{"compound": "AuKSe2Zn", "space_group": "Cmme, orthorhombic", "method": "r2SCAN", "mean clamped-ion dielectric constant": 5.473, "long-wavelength refractive index n_∞ averaged over polarisation directions": 2.340}
{"compound": "Br3Ca3P", "space_group": "Pm-3m, cubic", "method": "LDA", "elastic modulus C44 [GPa]": 17.91, "polycrystalline Poisson's ratio ν (Hill average)": 0.256, "polycrystalline P-wave velocity [km/s]": 4.916, "S-wave velocity of the polycrystalline material [km/s]": 2.816, "Θ_D (elastic) [K]": 312.5}
{"compound": "niobium gallium carbide MAX phase", "system": "+2.4% (10-10) biaxial strain", "method": "HSE06", "theoretical E_g [eV]": 0.00}
{"compound": "Al2AsBi", "space_group": "C222, orthorhombic", "method": "TPSSh", "theoretical direct gap E_g,dir [eV]": 1.179}
{"compound": "As2Ga6P3Sb", "space_group": "P-4m2, tetragonal", "method": "r2SCAN", "crystallographic density D_x [g cm⁻³]": 4.842, "mean nearest-neighbour (NN) spacing [Å]": 2.417, "a-axis length [Å]": 3.984, "c [Å]": 16.91, "average distance from the Ga site to its 4 nearest neighbors [Å]": 2.442}
{"compound": "AsGa2In2P3", "space_group": "R3m, rhombohedral", "method": "LDA", "atomic volume [Å³/atom]": 22.8}
{"compound": "Se2Te", "space_group": "C2/m, monoclinic", "system": "uniaxial [001] strain of -1%", "method": "r2SCAN+D3(BJ)", "minimum optical phonon frequency ω_min at the Γ point (imaginary modes negative) [1/cm]": -80.44}
{"compound": "Cu3O3TeV", "space_group": "R3m, rhombohedral", "method": "HSE06", "atomic volume [Å³/atom]": 18.0}
{"compound": "CaGaLiNi", "space_group": "R3m, rhombohedral", "method": "PBEsol", "bulk modulus K [GPa]": 49}
{"compound": "InGa5Al2P8", "space_group": "R3m", "method": "GFN1-xTB (tight binding)", "atomic volume [Å³/atom]": 22.5}
{"compound": "AlN4Sc2Y", "space_group": "R-3m, rhombohedral", "system": "+1.6% (10-10) biaxial strain", "method": "HSE06", "theoretical E_g [eV]": 1.20}
{"compound": "LiAsN2", "space_group": "I-42d", "method": "PET-MAD-S 1.6 (machine-learned potential)", "atomic volume [Å³/atom]": 10.9}
{"compound": "Hf3O8Pb", "space_group": "Immm, orthorhombic", "system": "-1% (001) biaxial strain", "method": "rev-vdW-DF2", "total energy per atom referenced to zero strain [meV/atom]": 4.086, "mean biaxial stress (tension positive) [GPa]": -5.194}
{"compound": "alpha-diplatinum silicide", "method": "PBEsol", "remark": "without LO-TO splitting", "top zone-centre optical mode [1/cm]": 323}
{"compound": "LuTiAl6", "space_group": "P-6m2", "method": "PET-OMat-S (machine-learned potential)", "polycrystalline shear modulus in the Voigt-Reuss-Hill approximation [GPa]": 56.20, "polycrystalline Young's modulus (Hill) [GPa]": 137.6, "elastic modulus C11 [GPa]": 155.5, "elastic modulus C12 [GPa]": 46.29, "elastic modulus C13 [GPa]": 51.15, "elastic modulus C33 [GPa]": 140.9}
{"compound": "strontium carbonate (SrCO3)", "space_group": "R3m, rhombohedral", "method": "HSE06", "a-axis length [Å]": 5.138, "c [Å]": 8.617, "crystallographic density D_x [g cm⁻³]": 3.732, "mean nearest-neighbour (NN) spacing [Å]": 1.538, "shortest Sr–X distance (X any atom) [Å]": 2.555, "experiment": "SrCO3 (strontianite, Pnma): density = 3.736 g/cm³ (298 K)"}
{"compound": "AlGeTe3", "space_group": "C2/m, monoclinic", "method": "r2SCAN+rVV10", "average distance d_avg from Ge to the 4 nearest atoms [Å]": 2.533}
{"compound": "C5CrSi3Ti", "space_group": "P3m1, trigonal", "method": "HSEsol", "average electron effective mass [m₀]": 0.80}
{"compound": "Al5N2As2Sb", "space_group": "R3m", "method": "PBEsol", "remark": "without LO-TO splitting", "top zone-centre optical mode [1/cm]": 686}
{"compound": "Br3Cl3GeRbSc", "space_group": "P1, triclinic", "method": "LC-ωPBE", "theoretical E_g [eV]": 9.15}
{"compound": "L12 Pd3Sn", "space_group": "Pm-3m", "system": "+2.4% biaxial strain in the (001) plane", "method": "AM05", "theoretical E_g [eV]": 0.00}
{"compound": "AlAuSSe", "space_group": "Pma2, orthorhombic", "method": "optB88-vdW", "bulk modulus K [GPa]": 25}
{"compound": "Al3InN3P", "space_group": "Pm, monoclinic", "method": "PBEsol", "Θ_D (elastic) [K]": 570.4}
{"compound": "Ge2N2S", "space_group": "I4/mmm, tetragonal", "method": "HSE06", "minimum optical phonon frequency ω_min at the Γ point (imaginary modes negative) [1/cm]": -214.4}